Simulation summary

Task: estimate the N12-SX result for BaCaSeS (P1).
Answer: energy of mixing from BaCaS2 and BaCaSe2 in the R-3m structure 7.567 meV/atom